Calculated properties

| Crystal | Symmetry | Theory | Direct absorption onset at α = 1 μm⁻¹ [eV] | Calculated absorption onset energy minus bandgap [eV] | Direct absorption onset at α = 10 μm⁻¹ [eV] | Direct contribution to the absorption coefficient at 589 nm [per μm] | Ideal solar cell efficiency η (thickness L = 0.5 μm, direct absorption) [%] |
|---|---|---|---|---|---|---|---|
| CuPd₂F₆ | P4₂/mnm | r²SCAN shifted to the HSE06 gap | 3.75 | 0.64 | 4.04 | 0.00 | 0.9 |
| Ca₃CdBr₈ | R3̄m | r²SCAN+rVV10 shifted to the HSE06 gap | 4.38 | 0.09 | 5.66 | 0.00 | 0.0 |
| Y2O2Se | I4/mmm | r²SCAN shifted to the HSE06 gap | 3.46 | 0.50 | 3.53 | 0.00 | 1.2 |
| LiAgGaBr5 | C2/c | r²SCAN+rVV10 shifted to the HSE06 gap | 4.00 | 0.12 | 4.64 | 0.00 | 0.1 |
| Sr₂AlO₃Cl | P4/nmm | r²SCAN shifted to the HSE06 gap | 6.39 | 0.99 | 6.94 | 0.00 | 0.0 |
| CsS2O4 | P21/c | r²SCAN shifted to the HSE06 gap | 3.93 | 0.13 | 4.51 | 0.00 | 0.1 |
| Ba₂LaTaO₆ | P2₁/c | r²SCAN shifted to the HSE06 gap | 5.41 | 0.30 | 5.94 | 0.00 | 0.0 |
| C₁₀H₉Cl₂NO₃ | P1̄ | r²SCAN+rVV10 shifted to the HSE06 gap | 3.14 | 0.04 | 3.30 | 0.00 | 3.0 |
| C₂₆H₂₀Eu₂N₄O₁₈ | P1̄ | r²SCAN+rVV10 shifted to the HSE06 gap | 2.81 | 0.01 | 5.65 | 0.00 | 6.8 |
| Rb₃K₅H₈ | R3̄m | r²SCAN shifted to the HSE06 gap | 4.12 | 0.13 | 4.38 | 0.00 | 0.0 |
| Ca₂Al₃O₆F | P1̄ | r²SCAN shifted to the HSE06 gap | 6.77 | 0.46 | 7.39 | 0.00 | 0.0 |
| V3OF11 | Pc | r²SCAN+U+rVV10 shifted to the HSE06 gap | 4.66 | 0.99 | 5.44 | 0.00 | 0.1 |
| β-KrF₂ | P4₂/mnm | r²SCAN+rVV10 shifted to the HSE06 gap | 5.25 | 0.48 | 6.08 | 0.00 | 0.0 |
| RbHgPdF₆ | C2 | r²SCAN shifted to the HSE06 gap | 3.16 | 0.02 | 5.85 | 0.00 | 0.8 |
| Zn(IO₃)(OH) | Cc | r²SCAN+rVV10 shifted to the HSE06 gap | 5.22 | 0.25 | 5.36 | 0.00 | 0.0 |
| C₁₀H₁₂N₂ | P2₁/c | r²SCAN+rVV10 shifted to the HSE06 gap | 5.03 | 0.01 | 5.38 | 0.00 | 0.0 |